Simulation summary

chalcopyrite magnesium silicon phosphide (space group I-42d), S_P center, 1 in every 20 substituted | r2SCAN+D3(BJ)-ATM | calculated widest band gap in the vicinity of the Fermi level 1.616 eV | calculated electronic gap between occupied and empty levels 0.000 eV [experiment: undoped MgSiP2 (chalcopyrite, I-42d): band gap = 2.03 eV]